Relaxed structures from a DFT study of Na in place of Zn at the 180° domain wall on (21-30) in wurtzite ZnO

They can include metastable forms and reference structures, such as a clean host or a free molecule. Learned potentials proposed many of the starting structures, and made any amorphous part.

The defect with the wall at one place (NaO108Zn107, charge -1), relaxed in r2SCAN+rVV10:
216
Lattice="10.3901 0 0 0 8.5351 0 -0.0003 3.0373 28.6637" pbc="T T T"
O 2.859 0.244 0.384
O 8.052 0.244 0.384
Zn 4.887 0.265 0.4
Zn 10.081 0.267 0.399
O 0.26 2.076 0.749
Zn 2.289 2.051 0.756
O 5.454 2.076 0.752
Zn 7.482 2.051 0.755
O 2.852 5.739 1.456
Zn 4.877 5.75 1.481
O 8.045 5.738 1.455
Zn 10.071 5.752 1.475
O 0.277 7.573 1.79
Zn 2.25 7.56 1.779
O 5.47 7.574 1.794
Zn 7.444 7.56 1.779
O 2.87 2.689 2.497
Zn 4.841 2.694 2.499
O 8.064 2.689 2.497
Zn 10.035 2.696 2.494
O 0.273 4.517 2.846
Zn 2.245 4.516 2.848
Zn 7.437 4.516 2.848
O 5.466 4.517 2.858
O 2.864 8.177 3.542
O 8.058 8.177 3.542
Zn 4.833 8.184 3.561
Zn 10.027 8.186 3.554
O 0.267 1.473 3.894
Zn 2.237 1.466 3.909
O 5.462 1.474 3.904
Zn 7.432 1.466 3.91
O 2.864 5.126 4.604
Zn 4.833 5.129 4.625
O 8.056 5.126 4.605
Zn 10.026 5.134 4.607
O 0.266 6.96 4.941
Zn 2.238 6.955 4.956
O 5.461 6.959 4.952
Zn 7.433 6.957 4.957
O 2.865 2.076 5.656
Zn 4.836 2.079 5.675
O 8.058 2.078 5.658
Zn 10.03 2.08 5.663
O 0.27 3.907 5.983
Zn 2.24 3.905 6.021
O 5.46 3.907 6.015
Zn 7.43 3.905 6.02
O 2.865 7.564 6.705
Zn 4.836 7.567 6.726
O 8.059 7.565 6.707
Zn 10.032 7.571 6.714
O 0.27 0.859 7.049
Zn 2.24 0.857 7.078
O 5.466 0.858 7.067
Zn 7.437 0.859 7.081
Zn 10.028 4.521 7.748
O 2.873 4.513 7.763
Zn 4.842 4.513 7.795
O 8.056 4.516 7.767
O 0.273 6.34 8.089
Zn 2.243 6.34 8.123
O 5.464 6.346 8.116
Zn 7.432 6.345 8.124
O 2.873 1.464 8.819
Zn 4.842 1.468 8.844
O 8.071 1.464 8.825
Zn 10.046 1.471 8.832
O 0.276 3.302 9.112
Zn 2.24 3.291 9.189
O 5.479 3.291 9.178
Zn 7.448 3.291 9.194
Zn 10.042 6.931 9.873
O 2.879 6.952 9.864
Zn 4.848 6.954 9.9
O 8.068 6.951 9.87
O 0.28 8.745 10.18
Zn 2.245 8.777 10.248
O 5.484 8.778 10.229
Zn 7.455 8.78 10.255
O 2.906 3.91 10.913
O 8.078 3.905 10.941
Zn 10.061 3.91 10.916
Zn 4.866 3.904 10.968
O 0.268 5.734 11.259
Zn 2.293 5.718 11.268
O 5.459 5.732 11.273
Zn 7.487 5.728 11.279
O 2.888 9.384 11.964
Zn 4.9 9.416 11.991
O 8.056 9.398 11.989
Zn 10.098 9.402 11.951
O 0.343 2.629 12.13
Zn 2.287 2.674 12.336
O 5.487 2.685 12.344
Zn 7.511 2.681 12.37
Zn 0.295 6.348 13.142
O 2.334 6.339 13.121
O 7.505 6.346 13.128
Zn 5.49 6.353 13.148
Zn 8.118 8.14 13.51
Zn 2.881 8.155 13.496
O 4.914 8.162 13.498
O 10.137 8.184 13.475
O 2.543 3.262 14.149
Na 0.239 3.252 14.204
Zn 5.448 3.287 14.221
O 7.508 3.29 14.232
Zn 2.922 5.099 14.513
O 4.917 5.135 14.548
Zn 8.117 5.123 14.543
O 10.032 5.29 14.575
Zn 5.523 8.761 15.246
Zn 0.313 8.739 15.265
O 7.485 8.748 15.251
O 2.299 8.757 15.253
O 4.915 2.046 15.631
Zn 2.921 2.06 15.582
Zn 8.114 2.053 15.621
O 10.022 1.913 15.784
Zn 0.335 5.706 16.304
O 2.316 5.713 16.3
Zn 5.522 5.727 16.31
O 7.482 5.728 16.332
Zn 2.92 7.543 16.655
Zn 8.146 7.546 16.655
O 10.106 7.525 16.717
O 4.892 7.553 16.675
Zn 0.332 2.643 17.392
O 2.313 2.663 17.373
Zn 5.521 2.674 17.374
O 7.481 2.681 17.401
Zn 2.922 4.496 17.699
O 4.895 4.504 17.727
Zn 8.138 4.502 17.702
O 10.11 4.487 17.74
Zn 0.336 8.17 18.433
O 2.312 8.16 18.432
Zn 5.537 8.165 18.411
O 7.507 8.169 18.428
Zn 2.934 9.989 18.771
O 4.904 9.986 18.796
Zn 8.144 9.996 18.77
O 10.108 9.982 18.854
Zn 0.343 5.115 19.472
O 2.317 5.115 19.481
Zn 5.544 5.116 19.462
O 7.514 5.119 19.484
Zn 2.945 6.942 19.82
O 4.917 6.943 19.838
Zn 8.141 6.948 19.816
O 10.111 6.939 19.856
Zn 5.545 10.603 20.532
Zn 0.355 10.61 20.57
O 2.328 10.605 20.552
O 7.514 10.605 20.551
Zn 2.951 3.9 20.872
O 4.922 3.9 20.89
Zn 8.144 3.899 20.872
O 10.115 3.904 20.907
Zn 0.353 7.559 21.591
O 2.326 7.556 21.596
Zn 5.549 7.557 21.58
O 7.519 7.557 21.594
Zn 2.954 9.382 21.94
Zn 8.147 9.384 21.938
O 4.925 9.384 21.956
O 10.118 9.381 21.979
Zn 0.357 4.516 22.647
O 2.329 4.51 22.647
Zn 5.551 4.511 22.635
O 7.522 4.51 22.647
Zn 2.955 6.337 22.99
O 4.926 6.338 23.002
Zn 8.149 6.337 22.987
O 10.12 6.34 23.012
Zn 0.357 9.999 23.72
O 2.33 9.994 23.712
Zn 5.551 9.997 23.703
O 7.523 9.995 23.711
Zn 2.957 3.289 24.038
Zn 8.151 3.289 24.037
O 4.926 3.293 24.053
O 10.121 3.294 24.06
Zn 5.552 6.952 24.75
O 2.328 6.945 24.758
O 7.522 6.945 24.757
Zn 0.357 6.954 24.757
Zn 2.958 8.769 25.103
O 4.926 8.776 25.117
Zn 8.15 8.769 25.102
O 10.119 8.776 25.127
Zn 0.351 3.905 25.816
O 2.323 3.902 25.803
Zn 5.546 3.903 25.81
O 7.517 3.902 25.803
Zn 2.949 5.725 26.164
O 4.92 5.73 26.162
Zn 8.143 5.725 26.163
O 10.114 5.73 26.166
Zn 0.345 9.396 26.886
O 2.319 9.382 26.868
Zn 5.539 9.395 26.881
O 7.512 9.382 26.867
Zn 2.913 11.206 27.181
O 4.938 11.217 27.203
Zn 8.106 11.206 27.18
O 10.132 11.217 27.205
O 2.335 6.344 27.909
O 7.528 6.343 27.909
Zn 0.306 6.37 27.906
Zn 5.5 6.369 27.905
Zn 2.903 8.154 28.261
O 4.931 8.176 28.277
Zn 8.095 8.154 28.26
O 10.123 8.175 28.275

The defect with the wall at one place (NaO108Zn107, charge -1), relaxed in r2SCAN+rVV10:
216
Lattice="10.3901 0 0 0 8.5351 0 -0.0003 3.0373 28.6637" pbc="T T T"
O 2.858 0.243 0.385
O 8.051 0.243 0.384
Zn 4.886 0.265 0.401
Zn 10.08 0.267 0.4
Zn 2.287 2.049 0.757
Zn 7.481 2.049 0.756
O 0.259 2.076 0.75
O 5.452 2.076 0.752
O 2.85 5.738 1.454
Zn 4.875 5.75 1.479
O 8.042 5.738 1.453
Zn 10.069 5.752 1.473
O 0.274 7.573 1.791
Zn 2.248 7.559 1.781
O 5.468 7.573 1.796
Zn 7.441 7.559 1.779
O 2.867 2.688 2.498
Zn 4.837 2.693 2.5
O 8.061 2.688 2.498
Zn 10.032 2.695 2.495
O 0.27 4.518 2.844
Zn 2.241 4.516 2.846
Zn 7.434 4.515 2.845
O 5.463 4.517 2.857
O 2.86 8.176 3.544
O 8.054 8.176 3.542
Zn 4.829 8.184 3.562
Zn 10.024 8.185 3.555
O 0.263 1.473 3.895
Zn 2.233 1.465 3.911
O 5.457 1.473 3.905
Zn 7.428 1.465 3.91
O 2.859 5.128 4.601
Zn 4.828 5.131 4.623
O 8.051 5.127 4.601
Zn 10.021 5.136 4.604
O 0.261 6.96 4.944
Zn 2.233 6.956 4.96
O 5.456 6.959 4.955
Zn 7.428 6.957 4.958
O 2.86 2.076 5.659
Zn 4.83 2.078 5.676
O 8.053 2.077 5.659
Zn 10.025 2.078 5.665
O 0.265 3.906 5.977
Zn 2.234 3.905 6.017
O 5.454 3.907 6.011
Zn 7.424 3.905 6.013
O 2.859 7.566 6.709
Zn 4.83 7.568 6.728
O 8.054 7.566 6.707
Zn 10.027 7.572 6.718
O 0.264 0.86 7.054
Zn 2.234 0.858 7.082
O 5.46 0.859 7.07
Zn 7.433 0.859 7.084
Zn 10.02 4.522 7.74
O 2.866 4.516 7.758
Zn 4.833 4.515 7.788
O 8.049 4.518 7.758
O 0.267 6.338 8.092
Zn 2.238 6.341 8.132
O 5.456 6.346 8.119
Zn 7.425 6.346 8.126
O 2.866 1.467 8.826
Zn 4.837 1.467 8.849
O 8.066 1.465 8.828
Zn 10.044 1.471 8.841
O 0.27 3.307 9.106
Zn 2.233 3.298 9.186
O 5.47 3.295 9.172
Zn 7.439 3.294 9.184
O 2.866 6.948 9.875
O 8.057 6.949 9.868
Zn 10.028 6.93 9.869
Zn 4.833 6.958 9.896
O 0.271 8.741 10.185
Zn 2.235 8.777 10.246
O 5.474 8.78 10.234
Zn 7.444 8.778 10.249
O 2.894 3.92 10.909
O 8.069 3.911 10.926
Zn 10.05 3.91 10.906
Zn 4.853 3.902 10.959
O 0.274 5.74 11.28
Zn 2.248 5.727 11.312
O 5.468 5.736 11.284
Zn 7.44 5.732 11.301
O 2.9 9.372 11.98
Zn 4.86 9.405 12.018
O 8.073 9.386 12
Zn 10.057 9.381 11.976
O 0.331 2.616 12.105
Zn 2.272 2.678 12.316
O 5.485 2.684 12.329
Zn 7.507 2.688 12.345
O 2.866 6.356 13.042
Zn 4.894 6.367 13.046
O 8.023 6.355 13.029
Zn 10.077 6.38 13.043
O 0.271 8.196 13.393
Zn 2.293 8.172 13.394
O 5.449 8.181 13.408
Zn 7.483 8.164 13.408
O 2.525 3.259 14.133
Na 0.227 3.242 14.179
Zn 5.46 3.294 14.203
O 7.52 3.284 14.213
Zn 2.887 5.076 14.543
O 4.947 5.126 14.554
Zn 8.112 5.104 14.574
O 10.072 5.269 14.593
Zn 0.29 8.736 15.288
O 2.331 8.759 15.267
Zn 5.482 8.771 15.283
O 7.495 8.755 15.275
Zn 8.117 2.049 15.611
Zn 2.917 2.06 15.567
O 4.914 2.06 15.62
O 10.027 1.917 15.776
Zn 0.345 5.707 16.309
O 2.325 5.712 16.309
Zn 5.528 5.725 16.301
O 7.49 5.727 16.335
Zn 2.922 7.543 16.654
O 4.895 7.547 16.682
Zn 8.15 7.549 16.65
O 10.11 7.524 16.724
Zn 0.34 2.649 17.384
O 2.32 2.666 17.366
Zn 5.527 2.679 17.367
O 7.487 2.685 17.395
Zn 2.935 4.492 17.707
O 4.905 4.508 17.729
Zn 8.148 4.501 17.708
O 10.117 4.488 17.746
Zn 0.343 8.173 18.44
O 2.318 8.159 18.436
Zn 5.547 8.165 18.418
O 7.514 8.167 18.431
Zn 2.939 9.989 18.763
O 4.911 9.988 18.788
Zn 8.149 9.997 18.762
O 10.113 9.986 18.847
Zn 0.35 5.115 19.478
O 2.324 5.114 19.485
Zn 5.551 5.116 19.465
O 7.521 5.12 19.487
Zn 2.951 6.941 19.823
O 4.923 6.943 19.84
Zn 8.148 6.948 19.819
O 10.117 6.939 19.859
O 2.333 10.604 20.547
Zn 5.55 10.603 20.526
O 7.519 10.604 20.547
Zn 0.361 10.61 20.565
Zn 2.957 3.898 20.874
O 4.928 3.898 20.891
Zn 8.149 3.896 20.873
O 10.12 3.902 20.909
Zn 0.358 7.559 21.594
O 2.331 7.555 21.598
Zn 5.554 7.557 21.583
O 7.524 7.557 21.597
Zn 2.959 9.382 21.937
Zn 8.152 9.385 21.935
O 4.929 9.384 21.953
O 10.122 9.382 21.976
Zn 0.361 4.514 22.649
O 2.333 4.509 22.648
Zn 5.556 4.509 22.636
O 7.526 4.509 22.648
Zn 2.959 6.335 22.991
O 4.93 6.337 23.003
Zn 8.153 6.336 22.989
O 10.123 6.339 23.014
Zn 0.361 9.998 23.717
O 2.333 9.993 23.71
Zn 5.555 9.996 23.701
O 7.526 9.994 23.709
Zn 2.96 3.287 24.039
Zn 8.154 3.288 24.038
O 4.93 3.292 24.054
O 10.124 3.293 24.062
O 2.331 6.943 24.759
O 7.525 6.943 24.758
Zn 0.36 6.953 24.758
Zn 5.555 6.951 24.751
Zn 2.96 8.768 25.102
O 4.929 8.776 25.116
Zn 8.153 8.769 25.1
O 10.122 8.775 25.125
Zn 0.353 3.904 25.817
O 2.325 3.901 25.804
Zn 5.547 3.902 25.811
O 7.519 3.901 25.803
Zn 2.951 5.723 26.165
O 4.921 5.729 26.163
Zn 8.145 5.723 26.164
O 10.115 5.729 26.167
Zn 0.346 9.396 26.885
O 2.32 9.381 26.866
Zn 5.54 9.394 26.88
O 7.513 9.381 26.865
Zn 2.913 11.204 27.182
O 4.939 11.217 27.204
Zn 8.107 11.204 27.181
O 10.133 11.216 27.206
O 2.335 6.342 27.91
O 7.528 6.341 27.909
Zn 0.306 6.369 27.907
Zn 5.5 6.368 27.906
Zn 2.903 8.153 28.26
O 4.931 8.175 28.276
Zn 8.094 8.152 28.258
O 10.123 8.175 28.274

The defect with the wall at one place (NaO108Zn107, charge -1), relaxed in r2SCAN+rVV10:
216
Lattice="10.3901 0 0 0 8.5351 0 -0.0003 3.0373 28.6637" pbc="T T T"
O 2.861 0.243 0.388
O 8.054 0.242 0.388
Zn 4.89 0.265 0.404
Zn 10.083 0.267 0.404
Zn 2.29 2.049 0.758
Zn 7.484 2.049 0.757
O 0.262 2.076 0.752
O 5.455 2.077 0.754
O 2.853 5.738 1.458
O 8.045 5.738 1.457
Zn 4.878 5.75 1.481
Zn 10.072 5.753 1.478
O 0.277 7.574 1.795
Zn 2.251 7.559 1.784
O 5.471 7.574 1.799
Zn 7.444 7.559 1.783
O 2.869 2.689 2.5
Zn 4.84 2.695 2.5
O 8.063 2.689 2.499
Zn 10.035 2.696 2.496
O 0.272 4.518 2.849
Zn 7.436 4.516 2.849
Zn 2.244 4.517 2.85
O 5.465 4.518 2.859
O 2.862 8.177 3.547
O 8.056 8.176 3.547
Zn 4.831 8.184 3.565
Zn 10.026 8.186 3.559
O 0.265 1.474 3.897
Zn 2.235 1.467 3.913
O 5.46 1.474 3.905
Zn 7.43 1.466 3.911
O 2.861 5.129 4.606
Zn 4.83 5.132 4.624
O 8.054 5.127 4.605
Zn 10.024 5.137 4.609
O 0.263 6.961 4.948
Zn 2.236 6.958 4.964
O 5.458 6.96 4.958
Zn 7.43 6.957 4.963
O 2.862 2.079 5.66
Zn 4.832 2.08 5.675
O 8.055 2.079 5.659
Zn 10.027 2.081 5.665
O 0.266 3.908 5.985
Zn 2.236 3.908 6.023
O 5.457 3.908 6.012
Zn 7.426 3.906 6.019
O 2.862 7.568 6.713
Zn 4.832 7.568 6.732
O 8.055 7.565 6.713
Zn 10.028 7.573 6.721
O 0.266 0.861 7.052
Zn 2.236 0.861 7.083
O 5.461 0.861 7.067
Zn 7.433 0.86 7.081
Zn 10.023 4.524 7.748
O 2.866 4.519 7.765
Zn 4.835 4.517 7.788
O 8.052 4.518 7.764
O 0.269 6.342 8.097
Zn 2.24 6.346 8.136
O 5.458 6.347 8.123
Zn 7.428 6.344 8.134
O 2.867 1.474 8.826
Zn 4.837 1.471 8.844
O 8.068 1.466 8.823
Zn 10.044 1.474 8.836
O 0.268 3.308 9.117
Zn 2.233 3.304 9.196
O 5.475 3.296 9.17
Zn 7.446 3.295 9.194
O 8.059 6.944 9.881
Zn 10.033 6.933 9.877
O 2.87 6.955 9.879
Zn 4.839 6.953 9.904
O 0.274 8.748 10.183
Zn 2.237 8.786 10.247
O 5.475 8.781 10.223
Zn 7.444 8.777 10.239
O 2.899 3.927 10.916
Zn 4.859 3.914 10.946
O 8.063 3.899 10.942
Zn 10.043 3.907 10.916
O 0.268 5.739 11.283
Zn 2.239 5.733 11.303
O 5.481 5.741 11.295
Zn 7.45 5.726 11.313
O 2.901 9.378 11.985
Zn 4.863 9.387 12.007
O 8.069 9.381 11.987
Zn 10.051 9.393 11.967
O 0.362 2.621 12.118
Zn 2.268 2.685 12.337
O 5.464 2.682 12.332
Zn 7.455 2.678 12.382
O 2.893 6.352 13.041
O 8.067 6.334 13.067
Zn 4.859 6.353 13.076
Zn 10.05 6.359 13.075
O 0.252 8.199 13.379
Zn 2.27 8.167 13.377
O 5.466 8.173 13.394
Zn 7.495 8.167 13.399
O 2.865 3.306 14.091
Zn 4.926 3.312 14.106
Na 10.149 3.261 14.094
O 7.854 3.255 14.157
Zn 2.275 5.125 14.449
O 5.436 5.142 14.476
Zn 7.495 5.093 14.471
O 0.316 5.288 14.494
O 2.324 8.763 15.25
Zn 0.28 8.73 15.274
O 7.502 8.748 15.269
Zn 5.489 8.787 15.261
Zn 8.114 2.036 15.627
Zn 2.869 2.051 15.601
O 4.895 2.055 15.622
O 10.059 1.911 15.788
O 2.374 5.717 16.347
Zn 5.485 5.734 16.334
O 7.511 5.725 16.341
Zn 0.322 5.71 16.351
Zn 2.926 7.549 16.642
Zn 8.138 7.543 16.649
O 10.101 7.52 16.716
O 4.903 7.564 16.671
Zn 5.534 2.672 17.348
Zn 0.336 2.647 17.397
O 2.317 2.671 17.38
O 7.492 2.673 17.4
Zn 2.946 4.493 17.718
O 4.919 4.498 17.738
Zn 8.139 4.494 17.7
O 10.112 4.486 17.754
Zn 0.346 8.174 18.432
O 2.321 8.165 18.431
Zn 5.549 8.169 18.415
O 7.515 8.164 18.434
Zn 2.947 9.988 18.773
O 4.916 9.992 18.788
Zn 8.151 9.99 18.773
O 10.114 9.981 18.858
Zn 0.356 5.113 19.487
O 2.328 5.111 19.498
Zn 5.56 5.115 19.475
O 7.528 5.114 19.489
Zn 2.952 6.942 19.815
O 4.925 6.943 19.835
Zn 8.153 6.943 19.818
O 10.123 6.939 19.855
Zn 5.554 10.602 20.527
Zn 0.366 10.606 20.573
O 2.338 10.603 20.554
O 7.523 10.601 20.554
Zn 2.963 3.896 20.885
O 4.933 3.897 20.897
Zn 8.154 3.893 20.878
O 10.125 3.899 20.915
Zn 0.363 7.557 21.592
O 2.336 7.554 21.596
Zn 5.558 7.555 21.579
O 7.528 7.553 21.596
Zn 2.964 9.379 21.942
Zn 8.156 9.38 21.94
O 4.934 9.382 21.954
O 10.126 9.377 21.982
Zn 5.561 4.508 22.642
Zn 0.365 4.513 22.654
O 2.337 4.508 22.656
O 7.531 4.507 22.652
Zn 2.963 6.335 22.991
O 4.934 6.337 23.002
Zn 8.157 6.335 22.99
O 10.128 6.338 23.014
Zn 0.366 9.996 23.722
O 2.338 9.991 23.714
Zn 5.559 9.994 23.703
O 7.53 9.992 23.713
Zn 2.966 3.285 24.044
Zn 8.159 3.285 24.041
O 4.935 3.289 24.058
O 10.129 3.29 24.066
O 2.336 6.942 24.76
O 7.529 6.942 24.759
Zn 0.365 6.952 24.759
Zn 5.559 6.95 24.751
Zn 2.965 8.766 25.106
O 4.933 8.775 25.119
Zn 8.157 8.767 25.104
O 10.126 8.774 25.13
Zn 0.357 3.903 25.821
O 2.329 3.9 25.809
Zn 5.552 3.901 25.815
O 7.523 3.9 25.807
Zn 2.955 5.723 26.166
O 4.926 5.729 26.164
Zn 8.149 5.723 26.165
O 10.12 5.729 26.168
Zn 0.35 9.395 26.889
O 2.324 9.38 26.869
Zn 5.544 9.394 26.883
O 7.517 9.38 26.868
Zn 2.918 11.203 27.186
O 4.943 11.216 27.208
Zn 8.111 11.203 27.185
O 10.137 11.216 27.21
O 2.339 6.341 27.912
O 7.532 6.341 27.911
Zn 0.31 6.369 27.909
Zn 5.504 6.368 27.906
Zn 2.906 8.152 28.264
O 4.935 8.175 28.278
Zn 8.098 8.152 28.262
O 10.127 8.174 28.278

The defect with the wall at one place (NaO108Zn107, charge -1), relaxed in r2SCAN+rVV10:
216
Lattice="10.3901 0 0 0 8.5351 0 -0.0003 3.0373 28.6637" pbc="T T T"
O 2.86 0.242 0.389
O 8.053 0.241 0.385
Zn 4.888 0.265 0.404
Zn 10.082 0.266 0.402
Zn 2.288 2.048 0.76
Zn 7.483 2.048 0.757
O 0.26 2.075 0.751
O 5.454 2.076 0.755
O 2.851 5.737 1.461
Zn 4.876 5.749 1.484
O 8.044 5.736 1.456
Zn 10.07 5.751 1.477
O 0.276 7.572 1.792
Zn 2.249 7.558 1.784
O 5.47 7.573 1.798
Zn 7.443 7.557 1.78
O 2.868 2.687 2.502
Zn 4.838 2.693 2.501
O 8.062 2.687 2.498
Zn 10.033 2.694 2.495
O 0.271 4.516 2.848
Zn 7.435 4.513 2.847
Zn 2.242 4.514 2.852
O 5.464 4.516 2.859
O 2.861 8.175 3.547
O 8.055 8.174 3.543
Zn 4.829 8.183 3.563
Zn 10.024 8.184 3.556
O 0.264 1.472 3.896
Zn 2.234 1.464 3.914
O 5.458 1.472 3.905
Zn 7.428 1.463 3.909
O 2.859 5.125 4.608
Zn 4.828 5.129 4.624
O 8.052 5.125 4.602
Zn 10.022 5.133 4.609
O 0.262 6.959 4.944
Zn 2.233 6.955 4.962
O 5.456 6.958 4.954
Zn 7.428 6.954 4.957
O 2.86 2.075 5.662
Zn 4.83 2.077 5.674
O 8.053 2.075 5.656
Zn 10.025 2.078 5.664
O 0.264 3.905 5.986
Zn 2.234 3.904 6.025
O 5.455 3.905 6.012
Zn 7.425 3.903 6.015
O 2.86 7.565 6.711
Zn 4.83 7.566 6.727
O 8.053 7.564 6.706
Zn 10.026 7.57 6.716
O 0.265 0.858 7.052
Zn 2.235 0.858 7.086
O 5.458 0.857 7.068
Zn 7.43 0.857 7.078
O 2.864 4.513 7.769
Zn 4.832 4.512 7.787
O 8.051 4.515 7.758
Zn 10.023 4.519 7.751
O 0.267 6.339 8.092
Zn 2.237 6.342 8.132
O 5.457 6.342 8.116
Zn 7.427 6.342 8.125
O 2.864 1.468 8.83
Zn 4.834 1.467 8.844
O 8.065 1.464 8.819
Zn 10.041 1.47 8.835
O 0.267 3.303 9.122
Zn 2.232 3.299 9.201
O 5.471 3.293 9.172
Zn 7.442 3.293 9.185
Zn 4.836 6.95 9.894
O 8.058 6.946 9.868
Zn 10.031 6.934 9.87
O 2.867 6.952 9.874
O 0.271 8.748 10.188
O 5.472 8.775 10.225
Zn 7.443 8.777 10.24
Zn 2.235 8.781 10.256
O 2.891 3.92 10.927
O 8.063 3.902 10.929
Zn 10.045 3.899 10.925
Zn 4.853 3.909 10.95
O 0.266 5.737 11.272
Zn 2.236 5.732 11.3
O 5.479 5.739 11.286
Zn 7.45 5.73 11.299
O 2.892 9.366 11.995
Zn 4.852 9.381 12.002
O 8.064 9.383 11.984
Zn 10.045 9.395 11.968
O 0.356 2.623 12.145
Zn 2.264 2.676 12.349
O 5.446 2.676 12.338
Zn 7.434 2.68 12.354
O 8.066 6.345 13.048
O 2.888 6.352 13.035
Zn 4.85 6.349 13.059
Zn 10.048 6.348 13.063
O 0.264 8.195 13.39
Zn 2.232 8.166 13.419
O 5.494 8.17 13.405
Zn 7.467 8.175 13.419
O 2.886 3.283 14.12
Zn 4.876 3.291 14.133
O 7.879 3.282 14.118
Na 10.063 3.263 14.117
Zn 2.281 5.117 14.438
Zn 7.465 5.111 14.438
O 5.414 5.136 14.462
O 0.325 5.279 14.477
O 2.882 8.768 15.153
Zn 4.896 8.791 15.151
O 8.044 8.768 15.179
Zn 10.09 8.754 15.177
Zn 2.28 2.051 15.521
Zn 7.477 2.055 15.518
O 5.424 2.065 15.553
O 0.325 1.926 15.678
Zn 0.317 5.728 16.328
O 2.369 5.723 16.337
Zn 5.473 5.733 16.317
O 7.501 5.714 16.319
Zn 2.899 7.54 16.673
Zn 8.08 7.516 16.684
O 10.092 7.516 16.727
O 4.935 7.553 16.688
Zn 0.329 2.662 17.429
O 2.378 2.689 17.412
Zn 5.487 2.679 17.4
O 7.516 2.67 17.399
Zn 2.95 4.507 17.716
O 4.927 4.511 17.742
Zn 8.138 4.49 17.684
O 10.113 4.493 17.741
Zn 0.344 8.178 18.419
O 2.319 8.17 18.437
Zn 5.543 8.168 18.419
O 7.511 8.166 18.445
Zn 2.948 9.994 18.781
O 4.921 9.986 18.811
Zn 8.143 9.994 18.772
O 10.109 9.987 18.848
Zn 0.357 5.123 19.476
O 2.327 5.124 19.5
Zn 5.566 5.126 19.48
O 7.534 5.117 19.479
Zn 2.953 6.949 19.827
O 4.925 6.947 19.848
Zn 8.158 6.942 19.826
O 10.127 6.948 19.855
Zn 5.559 10.607 20.548
Zn 0.366 10.609 20.57
O 2.336 10.604 20.565
O 7.527 10.604 20.557
Zn 2.96 3.901 20.879
O 4.933 3.903 20.896
Zn 8.157 3.899 20.872
O 10.127 3.905 20.905
Zn 0.364 7.56 21.594
O 2.336 7.559 21.605
Zn 5.559 7.559 21.588
O 7.53 7.555 21.6
Zn 8.157 9.382 21.944
Zn 2.964 9.383 21.952
O 4.935 9.385 21.965
O 10.127 9.382 21.979
Zn 0.367 4.515 22.648
Zn 5.561 4.511 22.643
O 7.532 4.509 22.648
O 2.338 4.51 22.655
Zn 2.964 6.336 22.995
O 4.935 6.339 23.008
Zn 8.158 6.335 22.993
O 10.129 6.339 23.013
Zn 0.365 9.998 23.722
O 2.337 9.994 23.722
Zn 5.56 9.997 23.713
O 7.531 9.993 23.716
Zn 2.965 3.288 24.045
Zn 8.159 3.288 24.039
O 4.935 3.293 24.059
O 10.129 3.294 24.061
O 2.335 6.943 24.764
O 7.53 6.943 24.761
Zn 0.365 6.953 24.759
Zn 5.56 6.952 24.756
Zn 2.964 8.767 25.11
O 4.933 8.775 25.124
Zn 8.158 8.767 25.106
O 10.126 8.775 25.129
Zn 0.357 3.904 25.818
O 2.328 3.901 25.809
Zn 5.552 3.903 25.817
O 7.523 3.9 25.805
Zn 2.954 5.723 26.169
O 4.925 5.729 26.167
Zn 8.149 5.722 26.166
O 10.119 5.729 26.168
Zn 0.35 9.395 26.889
O 2.323 9.38 26.873
Zn 5.543 9.394 26.887
O 7.516 9.38 26.869
Zn 2.916 11.203 27.186
O 4.942 11.216 27.208
Zn 8.11 11.203 27.182
O 10.136 11.216 27.207
O 2.338 6.341 27.914
O 7.531 6.34 27.911
Zn 0.31 6.369 27.909
Zn 5.502 6.369 27.909
Zn 2.904 8.152 28.266
O 4.933 8.175 28.281
Zn 8.098 8.15 28.261
O 10.126 8.174 28.277
